A metal with a share of the trapped electrons at an O vacancy holding one H (charge -1; with two electrons trapped on metals) in amorphous In-Ga-O with In:Ga = 1:1 was studied in HSE06 ΔSCF on r²SCAN geometries (remark: not checked against measurements; a learned potential made the glass; without the cell's charged background, about 0.2 eV higher per unit of positive charge; some sites may ionize in a larger cell; most sites are probably less stable than at charge +1), where its mean Ga 2p core-level binding-energy shift over 4 Ga sites (relative to the Ga mean in the defect-free film) equals -0.44 eV, its ΔE_B(Ga 2p) relative to the Ga average in the defect-free film (minimum of 4 Ga sites) equals -0.49 eV, its highest Ga 2p core-level shift among 4 Ga sites, relative to the mean Ga 2p binding energy of the defect-free film equals -0.35 eV, its mean In 3d core-level binding-energy shift over 13 In sites (relative to the In mean in the defect-free film) equals -0.56 eV, its ΔE_B(In 3d) relative to the In average in the defect-free film (minimum of 13 In sites) equals -1.16 eV and its highest In 3d core-level shift among 13 In sites, relative to the mean In 3d binding energy of the defect-free film equals -0.17 eV.
Within ωB97M-V//ωB97X-D3(BJ), the gas-phase dissociative electron attachment e⁻ + CH2=CMeCOOMe → CH3C(CH2)CO + OCH3⁻ (parent molecule: methyl methacrylate) (remark: not checked against measurements) is found to have a minimum energy thermochemically required for the reaction at 0 K of 2.70 eV.
Calcium substituting for zirconium in monoclinic zirconium(IV) oxide (net spin 1 μB at charge -1 and 0 μB at charge -2) was studied in DD-r²SCAN (remark: one charge is never the lowest (negative U)), where its ΔQ in the one-dimensional configuration coordinate diagram (-1/-2) equals 2.50 amu^½ Å and its max. atomic displacement, -1/-2 equals 0.18 Å.
Within scalar-relativistic r²SCAN, the lithium–manganese neutral-atom pair in isolation (lowest electronic state found, positive if the Mn end is positive) is found to have a dipole moment at R = 0.07 Å of 1.14 D, a dipole moment at R = 0.1 Å of 1.15 D, a dipole moment at R = 0.125 Å of 1.10 D, a dipole moment at R = 0.15 Å of 1.82 D, a dipole moment at R = 0.2 Å of 1.79 D and a dipole moment at R = 0.25 Å of 1.78 D.
Within PBE0-D3(BJ), gaseous MoF5(NMe2) is found to have a shortest Mo-F bond in the coordination sphere of the central atom of 1.844 Å, a longest Mo–F distance from central atom to ligand of 1.859 Å, an interatomic distance between the central molybdenum atom and the nitrogen atom of the ligand of 1.912 Å, an intrinsic atomic orbital (IAO) charge of the central Mo atom of 2.18 e and a q(Mo) of the central atom from Bader analysis of 3.10 e.
isolated Y atom on substrate-free 1H-MoS2 single layer with two side-by-side through-thickness S divacancies was studied in rev-vdW-DF2 on r²SCAN+rVV10 geometries (remark: the same calculation in r2SCAN+rVV10 missed its lab check), where its ΔE_TS for atom permeation, referenced to the gas-phase atom equals -2.75 eV and its energy at the through-sheet saddle point with respect to an adatom on the defect-free sheet equals -0.22 eV.
Within PBEsol ΔSCF on r²SCAN+rVV10 geometries, a surface Cu atom (bonded to 9 Cu, and to F of the adsorbate; 0.1 Å above the adsorbate-free surface's top heavy atom; one of 2 alike) beside intact adsorbed HfF4 on bare Cu(111) (coverage 1.14 per nm²) (remark: its lab check passed, but had no case like this) is found to have a Cu 2p3/2 core-level binding energy relative to E_F (calibrated against one experimental peak) of 932.39 eV and a ΔBE(Cu 2p3/2) vs. the substrate peak of -0.42 eV.
dissociative electron attachment to gas-phase BaCl2 yielding Cl⁻ and BaCl was studied in ωB97M-V//ωB97X-D3(BJ) (remark: not checked against measurements), where its minimum energy thermochemically required for the reaction at 0 K equals 1.50 eV.
Within optB88-vdW//r²SCAN+rVV10, the reaction O-H* + WCl5 → O-WCl4* + HCl on amorphous HfO2 with 6.7 OH per 100 Å² of surface (1.19 nm² cell) (remark: r2SCAN+rVV10 missed its lab check on barriers; a higher saddle may lie on the way; one patch of a glass that a learned potential made; other bonds change too; the saddle may be that of another motion) is found to have a TS energy relative to separated reactants of -2.02 eV.
the gas-phase dissociative electron attachment e⁻ + CH2C≡CH → C2H⁻ + CH2 (parent molecule: propargyl radical) was studied in r²SCAN-D4//ωB97X-D3(BJ) (remark: not checked against measurements), where its minimum energy thermochemically required for the reaction at 0 K equals 3.39 eV.
Within r²SCAN, Si substituting for Ni at the coincidence interface of Pnma NiSi(010) with Ta-terminated WC-type TaN(0001) (one antisite atom per 1.42 nm², matched at 5:19 surface cells, rotated by 7.4°, TaN strained by 3.5% and -3%) (remark: not checked against measurements; an idealized interface, with no sites tried inside the TaN; a lower, rearranged form on a fracture surface isn't counted; the host has moments that may be an artifact; the conductor would break within itself first) is found to have an E_seg,FS (antisite, bulk NiSi substitutional site to NiSi fracture surface, negative if bound) of -2.82 eV.
near-interfacial V_O in an amorphous HfO2/In2O3 bilayer, both layers amorphous (0.6 Å into the amorphous In2O3 from interface 1, total charge 0, reaction: the O vacancy + H2 → 2 H on its cations) was studied in HISS + transition-state theory with a kT/h prefactor (remark: one path at one site in one model; not checked against measurements), where its log₁₀ of the forward reaction rate (s⁻¹) including zero-point energy at 125 °C equals -0.7, its log₁₀ of the forward reaction rate (s⁻¹) including zero-point energy at 400 °C equals 5.1, its log10 of the ZPE-corrected reverse rate constant in s⁻¹ at 125 °C equals -3.3 and its log10 of the ZPE-corrected reverse rate constant in s⁻¹ at 400 °C equals 3.6.
Within RPBE//rev-vdW-DF2, the reaction Al(iPr-amd)(C2H5)2* → Al(iPr-amd)(C2H5)* + C2H5* on Al-terminated θ-CuAl2(001) (iPr-amd: N,N'-diisopropylacetamidinate) is found to have an E_TS − E(gas-phase reactant) of 2.17 eV.
the gas-phase reaction BMe2(Me-amd) → BMe2 + Me-amd (Me-amd: N,N'-dimethylacetamidinato) was studied in a collision-limit estimate on r²SCAN-D4//PBE0-D3(BJ) (remark: not checked against measurements), where its log10 of the upper limit to the high-pressure-limit rate constant (s⁻¹) at 200 °C equals -30.8, its log10 of the upper limit to the high-pressure-limit rate constant (s⁻¹) at 300 °C equals -21.9 and its log10 of the upper limit to the high-pressure-limit rate constant (s⁻¹) at 400 °C equals -15.6.
atomic oxygen on the bare Ru(0001) surface (coverage 0.99 per nm²) was studied in r²SCAN+rVV10, where its slab deformation energy equals 0.27 eV, its interaction energy (E_int) of the distorted fragments, adsorbate and surface equals -6.27 eV, its non-local dispersion part of the adsorption energy equals -0.11 eV, its change in zero-point energy upon adsorption equals 0.08 eV and its highest normal-mode wavenumber of the adsorbate in the harmonic approximation equals 517 cm⁻¹.
Within HSE, magnesium substituting for aluminum next to silicon substituting for aluminum in wurtzite aluminium nitride [P6_3mc] (in its lowest form at each charge) (remark: not checked against measurements) is found to have a lowest principal value of the elastic dipole tensor for q = +1, E_F = E_VBM (positive = expansive) of 0.5 eV, a P_2 (principal elastic dipole components ordered P_1 ≤ P_2 ≤ P_3, positive = expansive), q = +1, E_F = E_VBM of 1.9 eV and a largest elastic dipole eigenvalue at charge +1, Fermi energy at the valence-band maximum (positive if the lattice expands) of 4.2 eV.
Within r²SCAN, (110)-twinned MnP-type NiSi with Si replaced by Ru at the twin boundary (2.94 solute atoms per nm²) is found to have a shortest Ru–Si interatomic distance of 2.31 Å, a shortest Ru–Ni interatomic distance of 2.55 Å, a Q_Bader of solute Ru of -0.49 e and a dilation normal to the GB plane relative to the clean GB of 0.02 Å.
Within r²SCAN, amorphous In-Ga-O (In:Ga = 3:1) containing one interstitial O2 molecule (at a site beside a void where it rests at charge 0 as a triplet O2 molecule, with O bonded to no metal, and O bonded to no metal) (remark: a learned potential made the glass; not checked against measurements, and a related check on crystals missed; one site in one model) is found to have an E_CBM - E(0/2−) of 0.14 eV, an E_CBM - E(0/−) of 0.10 eV and an E_CBM - E(−/2−) of 0.18 eV.
ThCr2Si2-type BaRh2As2 [I4/mmm] (r2SCAN structure) was studied in LAK, where its ρ₀λ product along a (constant mean free path approximation) equals 13.6 ×10⁻¹⁶ Ω m², its (ρ₀λ)_c, constant mean free path equals 17.5 ×10⁻¹⁶ Ω m² and its ρλ product (constant mean free path, from the direction-averaged conductivity) equals 14.7 ×10⁻¹⁶ Ω m².
Pt2Al3 [P-3m1] (0.2 at.% excess Pt) was studied in RPBE + transition-state theory with r²SCAN vibrations (remark: the same calculation in r2SCAN missed its lab check on diffusion in compounds; a lower path may exist), where its E_a of Pt net-transport diffusivity (not tracer) at 300 °C, ⊥ c equals 1.83 eV, its log10[D_Pt (cm² s⁻¹)] for net mass transport, not tracer diffusion, at 100 °C, ⊥ c equals -28.5, its log10[D_Pt (cm² s⁻¹)] for net mass transport, not tracer diffusion, at 300 °C, ⊥ c equals -20.6 and its log10[D_Pt (cm² s⁻¹)] for net mass transport, not tracer diffusion, at 400 °C, ⊥ c equals -18.1.
CO2* → CO* + O* on Rh(211) precovered with 15.0 O/nm² (1.07 nm² cell) was studied in RPBE//rev-vdW-DF2 (remark: an adsorbed state may be short-lived; the barrier may be too high, as the path starts above the reactants' lowest state; the layer rearranges into a higher form than its reference, and a lower one may exist; the search may have missed a lower arrangement of the layer), where its E_TS − E(separately adsorbed products) equals 0.63 eV.
Within r²SCAN on r²SCAN+rVV10 geometries, a surface O atom (bonded to H and 3 La, and to Hf of the adsorbate; donating an H bond to N; 0.1 Å below the adsorbate-free surface's top heavy atom) beside the adsorbed product of the step O-H* + Hf(NMe2)4 → O-Hf(NMe2)3* + HNMe2 on hydroxylated hexagonal La2O3(0001) (10.0 OH/nm²) (coverage 0.83 per nm²) (remark: one of several forms of this termination; the surface is metastable, as it has a lower form; the product may have lower forms) is found to have a ground-state q_Bader(O) of -1.37 e.
Within r²SCAN, WC [P-6m2] (WC-type structure, in tension along [2-1-10], other stresses relaxed) is found to have a lateral strain normal to both the tensile axis and [0001] at 30% elongation of -11.5 %.
W [Im-3m] (in biaxial tension in (110), equal strains in the plane, free along its normal) was studied in r²SCAN (remark: not checked against measurements; in r2SCAN an instability sets in before the peak), where its biaxial σ_ideal (true stress, first peak) equals 30.2 GPa, its in-plane equibiaxial strain ΔL/L_0 at the stress peak equals 10 % and its ratio of theoretical strength to biaxial modulus (σ_th/M) equals 0.052.